- Cs2Pd3Te4 (space group Fmmm): r2SCAN high-frequency relative permittivity 8.40